- Cl solute at the hcp Ru Σ7 (0001) twist grain boundary, replacing the most tightly squeezed ruthenium atom, one solute atom for every 1.33 nm²: r²SCAN (remark: this method missed its lab check) segregation energy from a substitutional site in bulk Ru (negative if bound) -0.26 eV
- gaseous AlCl(NH3), name: amminechloroaluminium: ωB97M-V without VV10//ωB97X-D3(BJ) (remark: not checked against measurements) mean static electronic polarizability 11.0 Å³
- CH<sub>3</sub>O_ads → CH<sub>3</sub>_ads + O_ads on silicon-terminated TiSi<sub>2</sub>(111) with the C54 structure: harmonic transition-state theory on rev-vdW-DF2 (remark: this method missed its lab check on barriers; a lower minimum than the products' lies just after the saddle) log10 of the backward rate constant in s⁻¹ (300 °C, per site at unit coverages) -6.7
- wurtzite zinc oxide, P<sub>O</sub> defect: r2SCAN with HSE06 band edges (remark: an unsure finite-size correction; the host's gap may be too narrow; this method missed its lab check) transition level above valence band (+4/0) 1.25 eV, transition level below conduction band (+4/0) 1.29 eV
- low-density amorphous InGaZnO<sub>4</sub> (5.53 g/cm³), O atom (bonded to 2 In and 1 Ga; 2.67 Å from the defect) at an O vacancy holding one H (charge -1; as H on metal; the missing O was bonded to 1 In, 1 Ga and 2 Zn; nearest metals Ga at 1.9 Å, Zn at 2.0 Å, In at 2.2 Å, Zn at 2.7 Å and Ga at 3.5 Å): LAK on r2SCAN geometries (remark: such values missed their lab check; a learned potential made the glass; it may ionize in a larger cell; metals trap two of the electrons, and in HSE06 such forms are almost never as stable as charge +1) quadrupole coupling C_Q of ¹⁷O 4.07 MHz
- two-atom system of uncharged Mg and Xe in free space, collision: head-on, energy: CM frame, electronic state: lowest found: scalar-relativistic r2SCAN (remark: not checked against measurements) distance of closest approach (at 1 eV) 2.637 Å, distance of closest approach (at 3 eV) 2.200 Å, distance of closest approach (at 10 eV) 1.784 Å, distance of closest approach (at 30 eV) 1.428 Å, distance of closest approach (at 100 eV) 1.053 Å, distance of closest approach (at 300 eV) 0.789 Å
- gaseous InCl2(dmae), name: dichloro(2-dimethylaminoethoxo)indium: ωB97M-V//ωB97X-D3(BJ) (remark: not checked against measurements) vertical ionization energy 9.53 eV, adiabatic ionization energy (the cation is rearranged) 8.61 eV, adiabatic electron affinity 1.22 eV, anion vertical detachment energy 2.45 eV
- beta-gallium(III) oxide, Be<sub>Ga</sub>–C<sub>O</sub> complex, q = +3, 6-coordinate Ga and 4-coordinate O sites, point group C1 (approximately Cs): HSE06 at r2SCAN's lattice mean distance from C to 2 O neighbours (for the defect's C) 1.279 Å, bond length Be-O (the shortest at the defect) 1.564 Å
- polar orthorhombic (Pca21) Hf0.5Zr0.5O2 with Cd on 6.25% of the cation sites and compensating vacancies on 3.12% of the O sites, stress-free, one quasi-random Hf15Zr15Cd2O62 cell, single domain, axis 1 the long one and 3 along the polarization as counted from fluorite: r2SCAN+rVV10 clamped-ion piezoelectric constant e33 0.56 C/m², internal-strain part of the piezoelectric constant e33 -1.73 C/m², clamped-ion elastic constant C33 417 GPa
- cubic scandium trialuminide (Pm-3m), randomly distributed Al vacancies, 8% of Al sites, equivalent to 5.8 per 100 total lattice sites: GGA-PBEsol root-mean-square displacement of the atoms from their lattice sites 0.03 Å, largest principal strain against the perfect crystal at equal volume (in any cell, uncertain by up to 2 points) 0.2 %
- porous OSG (SiCOH) network of composition Si<sub>27</sub>C<sub>18</sub>O<sub>45</sub>H<sub>54</sub> with three Si atoms for every two methyl groups, reaction Si-O + H2 → Si-H + H-O of one molecule with one Si-O bond, representative scissile bond of 1.62 Å, attacked Si center bearing 3 O and 1 C, departing O 2-fold coordinated by Si with a bond angle of 139°: rev-vdW-DF2 on r2SCAN+rVV10 geometries (remark: the same calculation in r2SCAN+rVV10 missed its lab check on reaction energies; the glass is a bond-switching model) reaction energy (from the free gas and the empty glass, negative if favourable) 1.25 eV
- clean (110) facet of Mo, reaction SiMe3(NEt2) → SiMe3* + NEt2* (SiMe3(NEt2) = (diethylamino)trimethylsilane), 1.12 nm² supercell, gas pressure 10 Pa: transition-state theory on r2SCAN+rVV10 (remark: this method missed its lab check on sticking probabilities; crowded by its periodic images; with estimated vibrations) log10 of the net rate per site in s⁻¹, ignoring competing reactions (150 °C) 4.3, log10 of the net rate per site in s⁻¹, ignoring competing reactions (250 °C) 3.4, log10 of the net rate per site in s⁻¹, ignoring competing reactions (350 °C) 2.3, log10 of the net rate per site in s⁻¹, ignoring competing reactions (450 °C) 1.5
- 5-coordinated surface site of ScF<sub>3</sub> (100), reaction Sc(CH3)3* → Sc vacancy + Sc(CH3)3(g) at a top Sc atom (originally bonded to 5 F), 1.62 nm² surface cell: ωB97M-V//r2SCAN+rVV10 (remark: not checked against measurements; the vacancy's form may be peculiar to r2SCAN+rVV10) desorption energy of the etch product 4.48 eV
- clean (10-10) facet of AlN, ordered monolayer of the thiol C18H38S (R-SH → RS* + H*, R = octadecyl, H* on a surface anion), packing density 2.59 molecules/nm², 2 per supercell: r2SCAN+rVV10 on rev-vdW-DF2 geometries (remark: this kind of calculation missed its lab check; such changes were mostly too negative) change in work function on coating (the step in the vacuum level, with no band bending) -0.67 eV
- SiO<sub>2</sub> on fully strained Si<sub>0.75</sub>Ge<sub>0.25</sub>(110) (a<sub>∥</sub> = a_Si), Si dangling bond (backed by three Si, a centre of the Pb family) near the interface, 0.9 Å into the Si0.75Ge0.25 from interface 1, total charge +1, reaction: Si-H + H on an anion → bare Si + H2: r2SCAN + transition-state theory with a kT/h prefactor (remark: one path at one site in one model; the same calculation in HSE06 missed its lab check) log10 of the zero-point-corrected forward rate per second (at 125 °C) 6.6, log10 of the zero-point-corrected forward rate per second (at 400 °C) 9.4, log10 of the zero-point-corrected reverse rate per second (at 125 °C) 7.6, log10 of the zero-point-corrected reverse rate per second (at 400 °C) 10.0
- the gas-phase dissociative ionization e⁻ + TiH → Ti⁺ + H + 2 e⁻: ωB97M-V//ωB97X-D3(BJ) (remark: not checked against measurements) thermochemical threshold energy at 0 K 8.87 eV